## W$_3$Se$_4$STe (No. 8), P = 4 GPa
optPBE-vdW results
calculated band gap: 0.80 eV

## CuHg$_2$GaSe$_4$ (No. 42)
mBEEF results
calculated band gap: 0.00 eV

## RbCrI$_3$ (No. 12), NM calculation
DFT (PBEsol) results
calculated band gap: 0.00 eV

## Pb$_2$Mg$_6$Se$_4$Te$_3$S (No. 42), biaxially strained by -2% in the (001) plane
HSE06 hybrid DFT results
calculated band gap: 1.92 eV

## Nb3WTe2S2Se4 (Pm)
rev-vdW-DF2 results
calculated band gap: 0.00 eV

## Fe$_2$Pd$_9$Bi (No. 139), P = 5 GPa
DFT (PBEsol) results
remark: not the ground state
calculated band gap: 0.00 eV

## TaS2 (R-3m), at 2 GPa
HSE06+D3(BJ) results
calculated band gap: 0.00 eV

## Nb$_8$Sn$_3$AuC$_4$ (No. 44), P = 3 GPa
HSE06 hybrid DFT results
calculated band gap: 0.00 eV

## Hf$_4$Mn (No. 87)
HISS results
calculated band gap: 0.00 eV

## CdSn$_2$Se$_2$Te (No. 36), at the lattice parameters of PbSn$_2$Se$_2$Te
HSE06 hybrid DFT results
calculated band gap: 0.00 eV

## CaPt$_2$AlSn (No. 129)
HSE06 hybrid DFT results
calculated band gap: 0.00 eV

## LiAlZr₂O₆ (Pmm2, No. 25)
DFT (PBEsol) results
calculated band gap: 2.18 eV